crystal	system	method	length of the new Br-Zr bond in the product [Å]
(100) surface of β-ZrF$_{4}$ with one ZrF$_{4}$ unit added	ligand transfer F* + HBr → Br* + HF, which hands Br to the added Zr atom (originally bonded to 6 F), 1.54 nm² slab cell	r2SCAN+rVV10	2.48